optB88-vdW gives rock-salt gallium monotelluride ((001) plane strained biaxially by +0.75%) a density of states within about 0.2 eV of the Fermi level of 0.451 states/eV per atom, a mean Fermi velocity of 10.20 10⁵ m/s, an energy relative to the unstrained cell of 0.562 meV/atom and a mean in-plane stress, positive in tension of 0.621 GPa.